Simulation summary

- Au<sub>4</sub>CaZn<sub>6</sub> [P-6m2, hexagonal]: DFT-r2SCAN mean Bader charge (Ca) 1.48 e, mean Bader charge (Au) -0.99 e, mean Bader charge (Zn) 0.41 e
- AlFe<sub>5</sub>Ti<sub>4</sub> [P4/mmm, tetragonal], iron-57 Mössbauer spectra: DFT-r2SCAN mean isomer shift against α-iron -0.18 mm/s
- Ga<sub>3</sub>NiSc<sub>3</sub> [C2/m, monoclinic]: DFT-r2SCAN states at the Fermi level per eV per atom of its element (Sc 3d) 0.67, states at the Fermi level per eV per atom of its element (Ni 3d) 0.40, states at the Fermi level per eV per atom of its element (Ga 4s) 0.013, states at the Fermi level per eV per atom of its element (Ga 4p) 0.25
- TaIr2Zn [Pmmm]: DFT-r2SCAN mean interband ε2 from 800 to 2500 nm 13